Calculated properties

Crystal; Case; Method; Remark; Result
cubic Y2O3; nearest-neighbor Ca_Y–F_O pair, charge +1, spin 1/2, on the Y site with 6 O at a mean 2.28 Å, about C1 symmetry, nucleus: O with 4 Y at 2.24 to 2.34 Å, 2.84 Å from the atom with the most spin; DD-PBE0 on HSE06 geometries; -; "isotropic part of the ¹⁷O hyperfine tensor -8.39 MHz; anisotropic ¹⁷O hyperfine coupling constant b (A∥ = a + 2b) -11.2 MHz; Voronoi atomic spin population ρ 0.064 electrons"
a free-standing (101) film of 8 cation layers cut from polar orthorhombic (Pca21) ZrO2; polar axis c, with 1 × (O added as a peroxide) on each face per 37 Å² cell; PBEsol on r²SCAN+rVV10 geometries; "not checked against measurements; includes the effect of the field from its faces' net charge; it may have no barrier to the lower form; only metastable"; "slab energy in excess of the bulk crystal and free O2 at 0 K, divided by the total area of both surfaces 1.758 J/m2; E_form from bulk monoclinic P21/c and free molecular O2 at 0 K 561.0 meV per cation"
encounter complex in the gas-phase protolytic reaction of Ta(CH3)Cl2F2 with HF yielding TaCl2F3 and CH4; singlet; r²SCAN-D4//ωB97X-D3(BJ); not checked against measurements; enthalpy relative to the separated reactants at 298 K -23.1 kJ mol⁻¹
a Si dangling bond (backed by two Si and one O) near the interface of HfSiO4 on Si(001); 0.7 Å into the Si from interface 1, the upper (001) face of Si against HfSiO4, total charge 0, reaction: Si-H + H′2 → Si-H′ + HH′; HISS; "one path at one site in one model; the same calculation in HSE06 missed its lab check"; forward activation energy 2.24 eV